Relaxed structures from a DFT study of a free-standing (101) film of 6 cation layers cut from anatase (I41/amd) TiO2; 2×1 cell, bare, doped with 1 Ba for Ti and 1 O vacancy per 39 Å² cell

They can include metastable forms, forms that only their symmetry keeps from distorting, and reference structures, such as a clean host or a free molecule. Many lattices were held, and may come from another functional. Learned potentials proposed many of the starting structures, and made any amorphous part.

A film (1 Ba, 47 O and 23 Ti atoms), relaxed in r2SCAN+rVV10:
71
Lattice="7.5494 0 0 1.8873 5.1251 0 0 0 34" pbc="T T F"
O 3.789 3.188 7.02
O 7.564 3.187 7.018
O 3.789 0.175 7.669
O 7.564 0.175 7.668
Ti 3.79 4.787 7.883
Ti 7.563 4.787 7.879
O 1.902 1.625 8.424
O 5.676 1.626 8.423
Ti 3.789 2.01 8.437
Ti 7.564 2.008 8.435
O 3.79 3.851 9.39
O 7.563 3.853 9.387
O 3.789 1.605 10.478
O 7.563 1.606 10.475
Ti 3.79 3.353 11.32
Ti 7.561 3.357 11.309
O 1.901 3.761 11.398
O 5.676 3.761 11.4
O 5.675 0.129 11.949
O 1.902 0.128 11.951
Ti 3.788 0.5 12.045
Ti 7.564 0.494 12.041
O 3.789 2.313 12.861
O 7.562 2.316 12.855
O 3.787 0.126 14
O 7.562 0.128 13.992
Ti 3.792 1.923 14.79
Ti 7.557 1.936 14.761
O 1.9 2.318 14.89
O 5.675 2.317 14.894
O 3.789 3.797 15.462
O 7.559 3.798 15.457
Ti 1.901 4.16 15.576
Ti 5.674 4.178 15.589
O 7.56 0.879 16.342
O 3.791 0.873 16.358
O 1.897 3.825 17.496
O 5.671 3.824 17.521
Ti 7.549 0.543 18.224
Ti 3.797 0.512 18.299
O 1.899 0.91 18.386
O 5.675 0.908 18.398
O 3.79 2.377 18.989
O 7.555 2.381 18.972
Ti 1.901 2.734 19.092
Ti 5.673 2.777 19.125
O 1.903 4.596 19.821
O 5.68 4.587 19.873
O 1.887 2.427 21.012
O 5.666 2.428 21.056
Ti 1.869 4.28 21.664
Ti 5.679 4.225 21.858
O 3.795 4.642 21.879
O 7.559 4.635 21.885
O 3.792 0.988 22.543
O 7.562 0.977 22.464
Ti 1.912 1.361 22.66
Ti 5.681 1.394 22.656
O 1.926 3.225 23.362
O 5.711 3.154 23.446
O 1.817 0.571 24.415
O 5.778 0.825 24.535
Ti 2.764 4.171 24.764
O 3.797 2.903 25.409
Ti 5.808 2.758 25.605
O 7.61 3.031 25.661
Ti 7.552 5.01 26.058
O 1.94 4.675 26.328
O 5.758 4.518 26.361
Ba 2.087 1.484 26.739
O 5.621 1.512 26.982

A film (1 Ba, 47 O and 23 Ti atoms), relaxed in r2SCAN+rVV10:
71
Lattice="7.5494 0 0 1.8873 5.1251 0 0 0 33.9" pbc="T T F"
O 3.767 3.151 6.986
O 7.542 3.151 6.984
O 3.767 0.139 7.634
O 7.542 0.139 7.633
Ti 3.768 4.751 7.849
Ti 7.541 4.752 7.844
O 1.879 1.589 8.39
O 5.654 1.59 8.39
Ti 3.767 1.974 8.403
Ti 7.541 1.972 8.401
O 3.767 3.816 9.355
O 7.541 3.817 9.352
O 3.766 1.57 10.445
O 7.541 1.571 10.442
Ti 3.767 3.318 11.286
Ti 7.538 3.322 11.275
O 1.878 3.727 11.366
O 5.654 3.727 11.366
O 1.879 0.094 11.92
O 5.653 0.095 11.915
Ti 3.766 0.466 12.013
Ti 7.541 0.459 12.009
O 3.768 2.279 12.828
O 7.538 2.282 12.823
O 3.768 0.093 13.968
O 7.538 0.094 13.96
Ti 7.536 1.904 14.727
Ti 3.771 1.889 14.757
O 1.878 2.287 14.855
O 5.654 2.283 14.866
O 3.768 3.764 15.428
O 7.539 3.765 15.429
Ti 1.88 4.126 15.545
Ti 5.652 4.144 15.56
O 3.762 0.842 16.326
O 7.548 0.845 16.309
O 1.882 3.793 17.471
O 5.647 3.794 17.487
Ti 7.532 0.517 18.189
Ti 3.776 0.478 18.267
O 1.881 0.879 18.369
O 5.654 0.88 18.352
O 7.54 2.351 18.937
O 3.768 2.347 18.961
Ti 1.884 2.709 19.069
Ti 5.654 2.739 19.093
O 5.677 4.549 19.841
O 1.869 4.578 19.793
O 1.868 2.424 21.001
O 5.649 2.371 21.005
Ti 1.854 4.301 21.64
Ti 5.653 4.167 21.822
O 3.78 4.675 21.803
O 7.541 4.552 21.908
O 7.539 0.98 22.443
O 3.771 0.92 22.492
Ti 1.887 1.306 22.584
Ti 5.629 1.347 22.631
O 2.106 3.28 23.277
O 5.529 3.097 23.38
O 5.671 0.781 24.502
O 1.866 1.098 24.545
Ti 2.017 2.87 24.998
O 7.555 3.015 25.11
Ti 5.72 2.556 25.528
O 3.804 2.873 25.637
Ti 7.578 4.821 26.01
O 1.671 4.1 26.515
O 5.953 4.216 26.595
Ba 1.889 0.138 26.916
O 5.896 1.363 26.899

A film (1 Ba, 47 O and 23 Ti atoms), relaxed in r2SCAN+rVV10:
71
Lattice="7.5494 0 0 1.8873 5.1251 0 0 0 35.1" pbc="T T F"
O 3.585 3.19 7.015
O 7.359 3.191 7.013
O 3.585 0.176 7.665
O 7.359 0.177 7.662
Ti 3.585 4.789 7.877
Ti 7.359 4.79 7.877
O 1.697 1.628 8.417
O 5.472 1.627 8.418
Ti 3.585 2.011 8.431
Ti 7.36 2.011 8.427
O 3.584 3.853 9.384
O 7.361 3.852 9.383
O 3.585 1.607 10.47
O 7.36 1.605 10.468
Ti 3.586 3.352 11.313
Ti 7.359 3.358 11.31
O 1.698 3.761 11.395
O 5.473 3.762 11.392
O 1.698 0.13 11.944
O 5.473 0.129 11.943
Ti 3.584 0.498 12.039
Ti 7.361 0.5 12.028
O 3.589 2.312 12.854
O 7.357 2.313 12.851
O 3.586 0.121 13.987
O 7.362 0.126 13.988
Ti 3.588 1.916 14.78
Ti 7.361 1.935 14.771
O 1.701 2.321 14.878
O 5.474 2.307 14.893
O 3.587 3.792 15.456
O 7.363 3.797 15.45
Ti 1.704 4.174 15.555
Ti 5.471 4.167 15.58
O 3.572 0.862 16.343
O 7.382 0.876 16.345
O 1.694 3.823 17.499
O 5.481 3.807 17.501
Ti 3.599 0.476 18.274
Ti 7.352 0.537 18.256
O 1.706 0.885 18.417
O 5.476 0.903 18.353
O 3.59 2.381 18.913
O 7.367 2.353 19.016
Ti 1.721 2.749 19.048
Ti 5.462 2.732 19.123
O 5.554 4.551 19.843
O 9.185 4.604 19.85
O 1.843 2.462 20.987
O 5.334 2.337 21.053
Ti 5.473 3.942 21.743
Ti 9.066 4.305 21.731
O 3.736 4.772 21.74
O 7.3 4.463 21.914
Ti 1.562 1.326 22.415
O 7.401 0.898 22.596
O 1.648 3.171 23.387
O 5.35 3.748 23.628
O 2.563 0.982 24.006
Ba 5.401 1.151 24.13
Ti 1.92 2.546 25.121
Ti 4.596 4.517 25.203
O 7.483 2.249 25.611
O 3.657 2.989 25.58
O 9.021 4.37 25.846
O 6.11 4.612 26.135
O 1.902 0.819 26.349
Ti 7.746 1.118 27.031
Ti 7.648 4.043 27.028
O 6.279 0.381 27.919
O 7.965 2.579 28.087

A film (1 Ba, 47 O and 23 Ti atoms), relaxed in r2SCAN+rVV10:
71
Lattice="7.5494 0 0 1.8873 5.1251 0 0 0 34.6" pbc="T T F"
O 3.778 3.162 7.002
O 7.551 3.16 7.011
O 3.777 0.151 7.649
O 7.551 0.15 7.653
Ti 3.775 4.764 7.858
Ti 7.553 4.761 7.871
O 1.889 1.6 8.409
O 5.665 1.599 8.415
Ti 3.777 1.981 8.42
Ti 7.551 1.985 8.431
O 3.776 3.832 9.368
O 7.553 3.827 9.378
O 3.775 1.586 10.456
O 7.553 1.585 10.476
Ti 3.771 3.344 11.283
Ti 7.556 3.327 11.311
O 1.889 3.746 11.387
O 5.664 3.741 11.384
O 1.887 0.107 11.942
O 5.666 0.111 11.939
Ti 3.779 0.471 12.021
Ti 7.549 0.48 12.056
O 3.765 2.302 12.83
O 7.564 2.298 12.859
O 3.787 0.121 13.969
O 7.538 0.111 14.01
Ti 3.766 1.948 14.718
Ti 7.559 1.901 14.793
O 1.887 2.303 14.904
O 5.666 2.325 14.857
O 3.769 3.8 15.417
O 7.557 3.777 15.506
Ti 5.669 4.149 15.548
Ti 1.889 4.166 15.631
O 3.796 0.893 16.305
O 7.535 0.86 16.366
O 5.577 3.838 17.467
O 1.962 3.834 17.57
Ti 3.715 0.554 18.145
Ti 7.546 0.5 18.32
O 1.881 0.937 18.387
O 5.663 0.901 18.385
O 7.568 2.431 18.933
O 3.775 2.305 19.117
Ti 5.708 2.788 19.117
Ti 1.894 2.784 19.236
O 5.676 4.622 19.812
O 1.908 4.601 19.949
O 5.757 2.05 20.848
Ti 4.707 0.579 21.081
O 1.836 2.359 21.122
O 7.537 4.404 21.847
Ti 1.903 4.288 22.013
O 3.743 4.547 22.086
O 3.806 1.123 22.52
Ti 1.84 1.238 22.63
O 7.566 0.888 22.752
Ba 5.728 3.066 23.138
O 1.779 3.105 23.622
O 2.107 0.828 24.672
O 5.494 1.138 25.154
Ti 1.918 2.798 25.497
O 3.827 3.139 25.705
O 7.324 3.184 25.7
Ti 1.875 0.036 26.224
O 1.849 4.574 26.315
Ti 5.608 2.68 26.376
Ti 7.488 5.06 26.404
O 5.57 4.59 26.85
O 1.718 1.659 26.981
O 5.706 1.4 27.598

A film (1 Ba, 47 O and 23 Ti atoms), relaxed in r2SCAN+rVV10:
71
Lattice="7.5494 0 0 1.8873 5.1251 0 0 0 34.4" pbc="T T F"
O 4.035 2.966 7.013
O 7.824 2.958 7.017
O 2.154 5.072 7.674
O 5.93 5.075 7.657
Ti 4.046 4.563 7.883
Ti 7.813 4.56 7.867
O 2.155 1.4 8.427
O 5.928 1.402 8.405
Ti 4.043 1.789 8.427
Ti 7.815 1.776 8.437
O 4.055 3.623 9.383
O 7.801 3.631 9.382
O 4.057 1.38 10.466
O 7.801 1.381 10.478
Ti 4.039 3.122 11.329
Ti 7.813 3.131 11.284
O 5.933 3.521 11.421
O 2.148 3.551 11.368
O 4.039 5.023 11.927
Ti 4.037 0.281 12.026
O 7.819 5.034 11.969
Ti 0.268 0.253 12.064
O 7.889 2.094 12.847
O 3.964 2.091 12.858
O 2.199 5.035 14.046
O 5.899 5.026 13.953
Ti 7.834 1.672 14.69
Ti 4.061 1.688 14.827
O 5.926 2.113 14.756
O 2.156 2.058 15.045
O 7.836 3.58 15.431
Ti 5.987 3.964 15.51
O 4.034 3.611 15.599
Ti 2.118 3.892 15.791
O 4.15 0.578 16.303
O 7.627 0.738 16.426
O 5.993 3.151 17.371
O 2.1 3.596 17.628
Ti 6.706 1.611 17.83
Ba 4.309 5.045 18.188
O 5.555 0.65 18.892
O 8.041 1.94 18.989
O 3.511 2.293 19.487
Ti 1.861 3.082 19.462
Ti 4.668 1.152 20.354
O 1.988 4.657 20.352
O 5.388 4.899 20.504
O 5.487 2.441 21.53
O 1.633 2.467 21.456
O 7.391 4.857 22.097
Ti 1.733 4.308 22.172
Ti 5.425 4.285 22.298
O 3.616 4.61 22.511
O 3.622 1.059 22.941
O 7.399 0.998 23.04
Ti 1.737 1.507 23.035
Ti 5.587 1.453 23.179
O 1.651 3.194 23.86
O 5.633 3.203 23.926
O 5.45 0.922 25.027
O 1.777 0.967 24.988
Ti 1.744 2.805 25.903
O 3.633 3.201 25.903
Ti 5.512 2.811 25.973
O 7.403 3.176 26.006
Ti 1.74 0.042 26.492
Ti 5.512 0.009 26.553
O 1.745 4.65 26.695
O 5.51 4.616 26.763
O 1.757 1.644 27.344
O 5.509 1.623 27.387

A film (1 Ba, 47 O and 23 Ti atoms), relaxed in r2SCAN+rVV10:
71
Lattice="7.5494 0 0 1.8873 5.1251 0 0 0 34.3" pbc="T T F"
O 3.817 3.34 7.003
O 7.57 3.32 7.051
O 3.812 0.299 7.693
O 7.576 0.298 7.7
Ti 3.8 4.927 7.906
Ti 7.587 4.909 7.934
O 1.918 1.76 8.41
O 5.695 1.758 8.439
Ti 3.809 2.148 8.39
Ti 7.579 2.143 8.46
O 7.607 3.95 9.429
O 3.779 3.971 9.395
O 3.8 1.723 10.411
O 7.588 1.688 10.526
Ti 7.588 3.377 11.379
Ti 3.787 3.464 11.351
O 5.698 3.836 11.364
O 1.91 3.815 11.472
O 1.909 0.215 11.915
O 5.703 0.222 11.936
Ti 3.829 0.599 11.861
Ti 7.569 0.567 12.13
O 3.808 2.359 12.849
O 7.566 2.356 12.943
O 3.787 0.117 13.773
O 0.055 0.097 14.099
Ti 3.776 1.89 14.834
Ti 7.576 1.782 14.923
O 5.687 2.226 14.893
O 1.901 2.29 15.005
Ti 5.711 4.196 15.161
O 3.861 3.707 15.614
O 7.52 3.735 15.662
Ti 1.879 4.088 15.866
O 3.791 0.617 16.176
O 7.505 0.798 16.522
O 1.978 3.686 17.681
Ba 5.542 3.739 18.191
Ti 7.592 0.456 18.601
O 1.86 0.774 18.623
O 5.619 0.592 18.705
O 7.557 2.275 19.136
Ti 1.84 2.528 19.309
O 3.764 2.401 19.466
Ti 4.748 1.103 20.176
O 1.882 4.463 20.163
O 5.62 4.75 20.458
O 1.829 2.22 21.315
O 5.663 2.197 21.455
Ti 1.876 4.057 22.059
Ti 5.613 4.046 22.221
O 7.554 4.493 22.223
O 3.759 4.381 22.328
O 3.776 0.805 22.889
O 7.56 0.768 22.878
Ti 1.891 1.242 22.918
Ti 5.729 1.183 23.087
O 1.842 2.941 23.726
O 5.727 2.945 23.846
O 1.887 0.714 24.867
O 5.654 0.68 24.941
Ti 1.889 2.551 25.791
O 3.777 2.947 25.812
Ti 5.663 2.567 25.871
O 7.555 2.934 25.888
Ti 3.771 4.911 26.376
Ti 7.557 4.892 26.464
O 1.896 4.392 26.607
O 5.659 4.378 26.645
O 1.905 1.391 27.225
O 5.655 1.379 27.297

A film (1 Ba, 47 O and 23 Ti atoms), relaxed in r2SCAN+rVV10:
71
Lattice="7.5494 0 0 1.8873 5.1251 0 0 0 34.1" pbc="T T F"
O 3.617 3.311 6.988
O 7.401 3.312 6.994
O 3.622 0.291 7.644
O 7.397 0.292 7.652
Ti 3.623 4.906 7.863
Ti 7.396 4.907 7.869
O 1.735 1.744 8.399
O 5.509 1.747 8.388
Ti 3.622 2.131 8.397
Ti 7.398 2.131 8.403
O 3.629 3.957 9.362
O 7.392 3.965 9.371
O 3.631 1.707 10.444
O 7.386 1.712 10.44
Ti 3.628 3.461 11.303
Ti 7.394 3.464 11.314
O 1.735 3.866 11.365
O 5.512 3.871 11.38
O 1.737 0.241 11.905
O 5.508 0.229 11.955
Ti 3.619 0.624 11.998
Ti 7.401 0.613 11.978
O 3.633 2.415 12.826
O 7.401 2.396 12.832
O 7.439 0.179 13.946
O 3.566 0.219 13.994
Ti 3.637 1.952 14.793
Ti 7.383 1.994 14.797
O 5.496 2.51 14.814
O 1.76 2.43 14.862
Ti 1.697 4.29 15.51
O 7.4 3.88 15.584
Ti 5.557 4.318 15.638
O 3.618 4.009 15.785
O 7.277 0.926 16.263
O 3.819 0.978 16.307
O 1.777 3.701 17.528
O 5.418 3.852 17.572
Ti 3.543 4.297 17.839
Ba 5.658 0.412 18.295
O 1.698 0.834 18.513
O 7.249 2.619 19.101
O 3.667 2.951 19.12
Ti 1.542 2.554 19.264
Ti 5.543 3.23 19.588
O 9.083 4.412 20.102
O 5.726 4.783 20.278
O 1.78 2.21 21.122
O 5.437 2.368 21.241
Ti 1.733 4.156 21.865
O 3.619 4.483 22.111
Ti 5.491 4.189 22.246
O 7.403 4.49 22.28
O 7.387 0.906 22.592
O 3.62 0.882 22.81
Ti 1.711 1.314 22.767
Ti 5.538 1.251 22.818
O 1.727 2.967 23.585
O 5.508 3.001 23.684
O 1.669 0.714 24.685
O 5.563 0.758 24.729
Ti 1.727 2.567 25.617
Ti 5.5 2.581 25.721
O 3.614 2.947 25.677
O 7.392 2.965 25.69
Ti 3.601 4.926 26.202
Ti 7.407 4.917 26.223
O 1.728 4.4 26.431
O 5.503 4.422 26.425
O 1.733 1.398 27.051
O 5.497 1.383 27.112
